tetragonal Mn3Al2Hf (No. 123), +3.6% shear strain between [100] and [001] by r2SCAN meta-GGA → density of states within about 0.2 eV of the Fermi level 0.624 states/eV per atom, spin polarisation near the Fermi level -32.08 %, largest spin moment on one atom 3.455 μB, energy relative to the unstrained cell 6.817 meV/atom, shear stress 3.936 GPa
tetragonal AgZn (No. 129) by rev-vdW-DF2 → density of states within about 0.2 eV of the Fermi level 0.261 states/eV per atom
VTa (P4/nmm) by WC → density of states within about 0.2 eV of the Fermi level 1.557 states/eV per atom, mean Fermi velocity 3.841 10⁵ m/s
hexagonal Pt3Sb (No. 194), on the lattice of Rh3Sb by HSE06 hybrid DFT → density of states within about 0.2 eV of the Fermi level 0.475 states/eV per atom
MoPt (Pmma) by WC → density of states within about 0.2 eV of the Fermi level 0.755 states/eV per atom, mean Fermi velocity 3.637 10⁵ m/s
monoclinic TaHfTiGe6 (No. 3), at 3 GPa by r2SCAN+rVV10 → density of states within about 0.2 eV of the Fermi level 0.277 states/eV per atom
monoclinic Nb2PdS6 (No. 12) by rVV10 → density of states within about 0.2 eV of the Fermi level 0.173 states/eV per atom
rhombohedral AlGaAu3Sb5 (No. 160), on the lattice of In3GaAlSb5 by AM05 → density of states within about 0.2 eV of the Fermi level 0.616 states/eV per atom
cubic TaTi3N (No. 221) by LDA (VWN) → density of states within about 0.2 eV of the Fermi level 0.578 states/eV per atom
tetragonal RhFe2Mn (No. 139) by BEEF-vdW (remark: doubtful: it relaxed to a cell whose proportions differ from the given one's by over 8%) → density of states within about 0.2 eV of the Fermi level 1.062 states/eV per atom, mean Fermi velocity 3.070 10⁵ m/s, spin polarisation near the Fermi level -14.78 %, largest spin moment on one atom 3.255 μB
orthorhombic AgIrCu2 (No. 47) by WC → density of states within about 0.2 eV of the Fermi level 0.887 states/eV per atom, mean Fermi velocity 3.599 10⁵ m/s
tetragonal HfSrSb (No. 139) by r2SCAN meta-GGA → density of states within about 0.2 eV of the Fermi level 0.760 states/eV per atom
tetragonal IrSi2 (No. 140) by r2SCAN+rVV10 → density of states within about 0.2 eV of the Fermi level 0.270 states/eV per atom
orthorhombic In2Zn (No. 65), on the lattice of MgIn2 by vdW-DF3-opt1 → density of states within about 0.2 eV of the Fermi level 0.443 states/eV per atom
tetragonal Cu2TiSb (No. 123) by HISS → density of states within about 0.2 eV of the Fermi level 0.313 states/eV per atom, mean Fermi velocity 6.434 10⁵ m/s, shear modulus (Hill average) 63.99 GPa, Young's modulus (Hill average) 164.2 GPa, elastic constant C11 218.2 GPa, elastic constant C12 113.6 GPa
trigonal Ti2Ta2CN3 (No. 156), on the lattice of Ta2W2CN3 by r2SCAN meta-GGA → density of states within about 0.2 eV of the Fermi level 0.347 states/eV per atom, spin polarisation near the Fermi level 31.32 %, largest spin moment on one atom 0.587 μB
monoclinic Sc3Se2O2 (No. 12) by r2SCAN meta-GGA → density of states within about 0.2 eV of the Fermi level 0.291 states/eV per atom
tetragonal AuPtCa2N (No. 123), on the lattice of Ca2NiAuN by DFT (PBEsol) → density of states within about 0.2 eV of the Fermi level 0.303 states/eV per atom, Drude plasma energy (mean over directions) 5.230 eV, Drude plasma energy (in the basal plane) 4.311 eV, Drude plasma energy (along c) 6.701 eV, resistivity times mean free path, ρλ (mean over directions) 13.96 10⁻¹⁶ Ω m², resistivity times mean free path, ρλ (in the basal plane) 20.03 10⁻¹⁶ Ω m²
tetragonal PtNb2 (No. 140), at 3 GPa by DFT-LDA → density of states within about 0.2 eV of the Fermi level 0.963 states/eV per atom
A15 IrV3 (No. 223), +3% uniaxial strain along [001] by WC → density of states within about 0.2 eV of the Fermi level 0.700 states/eV per atom, energy relative to the unstrained cell 14.29 meV/atom, uniaxial stress, positive in tension 11.16 GPa
hexagonal TiBe2 (No. 191) by r2SCAN meta-GGA → density of states within about 0.2 eV of the Fermi level 0.597 states/eV per atom, mean Fermi velocity 4.132 10⁵ m/s, Drude plasma energy (mean over directions) 4.935 eV, Drude plasma energy (in the basal plane) 4.690 eV, Drude plasma energy (along c) 5.393 eV, resistivity times mean free path, ρλ (mean over directions) 8.825 10⁻¹⁶ Ω m²
tetragonal Al2Co3W (No. 123) by r2SCAN+rVV10 → density of states within about 0.2 eV of the Fermi level 0.389 states/eV per atom
tetragonal Cu3Nb (No. 123) by DFT-LDA → density of states within about 0.2 eV of the Fermi level 0.493 states/eV per atom, mean Fermi velocity 5.594 10⁵ m/s
rhombohedral SnCdSeTe (No. 160), on the lattice of CdZnSeTe by WC (remark: doubtful: a control may not isolate what it is meant to, or may not be quite as described) → density of states within about 0.2 eV of the Fermi level 0.566 states/eV per atom, mean Fermi velocity 5.014 10⁵ m/s